Calculated properties

Ce-doped MgZnO₂ (Pmc2₁) with 3.12% of the Zn sites replaced by Ce (6.6×10²⁰ cm⁻³), periodically doped ordered alloy, neutral impurities, r2SCAN cell parameters from before doping, excluding SOC by TASK on r²SCAN geometries (remark: not checked against measurements; one dopant per cell can't show mixed charge states) -> free-electron count per dopant 1
substitutionally Ce-doped Zn₂SnO₄ (P₄₁₂₂) (6.25% of Zn sites, 1.5×10²¹ cm⁻³), periodic neutral impurity centers of point group 2, first coordination shell of 4 O, pristine r2SCAN lattice vectors, non-SOC calculation by HSE06 on r²SCAN geometries (remark: not checked against measurements; one dopant per cell can't show mixed charge states) -> free-electron count per dopant 1
InAlP2 (P-4m2) with S on 3.12% of the P sites (6.8×10²⁰ cm⁻³), ordered alloy, periodic array of neutral dopants, at the undoped r2SCAN lattice, no spin-orbit coupling by r2SCAN (remark: not checked against measurements) -> free-electron count per dopant 1
GaAlAs2 (P-4m2) with Se on 3.12% of the As sites (6.8×10²⁰ cm⁻³), ordered alloy, periodic array of neutral dopants, at the undoped r2SCAN lattice, no spin-orbit coupling by TASK on r²SCAN geometries (remark: not checked against measurements) -> free-electron count per dopant 1
substitutionally Ti-doped Zn₂SnO₄ (P₄₁₂₂) (12.5% of Zn sites, 3.1×10²¹ cm⁻³), neutral dopants periodically arranged on sites with 6-fold oxygen coordination, undoped lattice constants from r2SCAN, SOC omitted by TASK on r²SCAN geometries (remark: not checked against measurements; one dopant per cell can't show mixed charge states; dopant states pin the Fermi level, so the carrier count is an estimate) -> free-electron count per dopant 0.70